reaction Ru(PhEt)* → Ru(cyclo[C(CH2CH2)CHCHCHCHCH])* + H* on Ru(10-15) precovered with 13.3 O per nm², 1.35 nm² cell, PhEt: ethylbenzene; RPBE//rev-vdW-DF2 (remark: the surface itself rearranges; the search may have missed a lower arrangement of the layer; it binds differently on the clean surface); change in transition-state energy from the clean surface, with both energies relative to the gas: 3.48 eV
hexagonal GaN, In–vacancy defect pair (In_Ga–V_N), charge +2, spin 1/2, about Cs symmetry, nucleus: Ga with 4 N at 1.92 to 1.95 Å, 3.22 Å from the atom with the most spin; DD-PBE0 on HSE06 geometries (remark: rough, as it's sensitive to the k-mesh; the isotropic part lacks core polarization); A_iso(⁶⁹Ga): 23.4 MHz; anisotropic part (A∥ − a_iso)/2 of the ⁶⁹Ga hyperfine interaction: 0.93 MHz
quartz (SiO2) (P3221), Re atom occupying a Si lattice site (Re_Si), charge 0, spin 1/2, about C2 symmetry, nucleus: O with 2 Si at 1.61 to 1.62 Å, 3.47 Å from the atom with the most spin, mean of 2 alike; r2SCAN on HSE06 geometries; ¹⁷O quadrupolar coupling constant CQ: -5.26 MHz; ∫(ρ↑ − ρ↓) dV over the atom's Voronoi cell: 0.000 electrons
CH3C(CH2)NH2* → CH3C(CH)NH2* + H* on θ-CuAl2(101) (Al/Cu-terminated); r2SCAN+rVV10//rev-vdW-DF2 (remark: the same calculation in rev-vdW-DF2 missed its lab check); activation barrier relative to the adsorbed reactant: 1.07 eV; TS energy vs. gas-phase reactant: -0.12 eV
hafnon (HfSiO4), Al–Si defect pair (Al_Si–Si_Hf), charge 0, spin 1/2, about C1 symmetry, nucleus: Hf with 8 O at 2.10 to 2.43 Å, 3.54 Å from the atom with the most spin; DD-PBE0 on HSE06 geometries (remark: a lower, rearranged state exists; the isotropic part lacks core polarization); Hf-177 isotropic HFCC: -8.75 MHz; ¹⁷⁷Hf dipolar HFC A_dip (A∥ = A_iso + 2A_dip): 0.45 MHz
amorphous In-Zn-O with In:Zn = 2:1, O atom (bonded to 4 In; 3.16 Å from the defect) at an O vacancy holding one H (charge +1; as H on metal; the missing O was bonded to 3 In; nearest metals In at 2.0 Å, In at 2.3 Å, In at 2.4 Å, In at 3.1 Å and In at 3.2 Å); HSE06 on r2SCAN geometries (remark: such values missed their lab check; a learned potential made the glass; the structure isn't a minimum in HSE06); electric quadrupole coupling constant C_Q of the O-17 nucleus: 3.37 MHz
TaB2 (P6/mmm), Cr diffusing interstitially; PBEsol on r2SCAN geometries (remark: not checked against measurements); activation energy for migration within the (001) plane: 2.14 eV; 3D migration barrier: 2.94 eV; highest saddle-point energy along the Cr diffusion path relative to bulk Cr: 8.85 eV; energy of the true interstitial relative to the lowest-energy configuration, in which it occupies a host site: 1.76 eV; migration barrier for purely interstitial diffusion, without occupying a host lattice site: 0.37 eV
monoclinic ZrO2 (P21/c), Ta–H defect pair (Ta_Zr–H_i), charge -1, spin 1/2, about C1 symmetry, nucleus: Zr with 7 O at 2.07 to 2.26 Å, 3.53 Å from the atom with the most spin; DD-PBE0 on HSE06 geometries; ∫(ρ↑ − ρ↓) dV over the atom's Voronoi cell: 0.010 electrons
amorphous HfO2 between TiN(001) electrodes, O atom (bonded to 3 Hf at 1.99 to 2.31 Å; 2.7 Å from the defect's centre; 4.0 Å into the amorphous HfO2 from the electrode's outer plane) at interstitial O (1.9 Å into the amorphous HfO2 from the electrode's outer plane) in a stack; PBEsol ΔSCF on r2SCAN geometries (remark: atoms' shifts narrowly missed their lab check; one small model of the interface; the stack has a lower, rebuilt form; includes a wider rearrangement of the stack; atoms move off their sites; the oxide's binding energies are probably too high); O 1s CEBE (zero at EF, scale calibrated to one measured line): 530.71 eV
Si-N bond breaking in silicon nitride (modeled by the cluster SiH(OH)2-NHSiH3) by an aqueous etchant of HF plus H3PO4, 1 M pre-complexed etchant, +3 explicit H2O, associative route; ωB97M-V/SMD//B3LYP-D4 (remark: this method missed its lab check; no saddle was found, so a constrained structure stands in for it); ΔE(TS2, Si–N cleavage) relative to separated reactants: -71.7 kJ/mol
surface-fluorinated bixbyite Y2O3(111) (3.1 F_br/nm²), O atom (in ClMoO2; bonded to Mo, and to Y of the surface) of reacted MoO2Cl2 (split into ClMoO2 (on O and Y) and Cl (on Y)), adsorbed at a surface density of 0.52 × 10¹⁴ per cm²; r2SCAN ΔSCF on r2SCAN+rVV10 geometries (remark: not checked against measurements; other products may be lower); initial-state component of the O 1s binding energy shift with respect to O bound to Mo in gaseous MoO2Cl2: -0.86 eV
bilayer of GaSe-type Ga2SeTe (Se-Ga-Ga-Te from the bottom) on SnSe2 in AbC BaaB stacking, sites labeled bottom to top, uppercase for anions and lowercase for cations, strained to the same lattice parameter; optB86b-vdW (remark: not checked against measurements; rough, as the gap is nearly or fully closed); potential step (top vacuum minus bottom vacuum): 497.8 mV; interlayer shear mode of rigid layers: 14.9 cm^-1; rigid-layer compressional mode frequency: 24.5 cm^-1